Simulation summary

With DFT-r2SCAN, we obtain for an In atom (bonded to 4 O; to 5 O without the defect; 3.97 Å from the defect) at interstitial H (charge -1; as H on metal; nearest metals In at 1.7 Å, Ga at 2.7 Å, Zn at 3.0 Å, Zn at 3.3 Å and Ga at 3.5 Å) in low-density amorphous InGaZnO$_4$ (5.24 g/cm³) (remark: not checked against measurements; a learned potential made the glass; usually not the lowest form at this charge; without the cell's charged background, about 0.2 eV higher per unit of positive charge; with the core hole its sign may differ) an initial-state In 1s core-level binding energy shift relative to the In average in the defect-free film of 0.05 eV and an initial-state In 1s core-level binding energy shift relative to the same atom in the defect-free structure of 0.08 eV.